First-principles data

1. vacancy-compensated Sm-doped HfO$_{2}$ (monoclinic, P21/c) with 6.25% Sm on cation sites and 1.56% vacancies on O sites, zero external stress, random alloy modelled by one Hf$_{30}$Sm$_{2}$O$_{63}$ SQS: r²SCAN+rVV10 mean Born dynamical charge of Sm 3.99 e, mean Born dynamical charge of Hf 5.11 e, mean Born dynamical charge of O -2.56 e